First-principles data

formula; symmetry; case; functional; remark; result
monoclinic zirconia; No. 14; substitutional silver on the zirconium site, μ_tot(q = 0) = 1 μB, μ_tot(q = -1) = 0 μB; HISS + one-dimensional multiphonon theory with HSE06 coupling; "one charge is never the lowest (negative U); the same atoms are lower as another defect; the host also self-traps holes; from an extrapolated curve; near or past the s-wave limit, so it only shows fast capture; such values missed their lab check badly, and real capture can be far faster"; direct multiphonon capture cross-section at 300 K (hole capture at charge -1) 1.5e-14 cm²
N_O substitutional defect near the Al₂O₃/Al₀.₂₅Ga₀.₇₅N(0001) interface; -; Al₀.₂₅Ga₀.₇₅N(0001)/a-Al₂O₃, Ga face, interface 1, 2.8 Å into a-Al₂O₃, site coordinated by 4 Al; HSE; "one site in one model; includes a wider rearrangement of the stack; its depth differs with its charge; this method missed its lab check"; "effective correlation energy U (charge +2) 0.10 eV; effective correlation energy U (charge +1) 1.54 eV; effective correlation energy U (charge 0) -1.40 eV"
diamond (carbon); -; substitutional zinc dopant, q = +1, S = 3/2, approximately Td symmetry; DD-PBE0 on HSE06 geometries; -; "net spin on all the C atoms 2.66 electrons; net spin on all the Zn atoms 0.34 electrons"
reaction MoCl4(g) + 6 Si2Cl6(g) → MoSi2(s) + 10 SiCl4(g); -; -; rev-vdW-DF2; this method missed its lab check, putting depositions too far uphill; "electronic reaction energy -4.43 eV; reaction free energy with each gas at 1 bar (200 °C) -5.76 eV; reaction free energy with each gas at 1 bar (300 °C) -5.99 eV; reaction free energy with each gas at 1 bar (400 °C) -6.21 eV"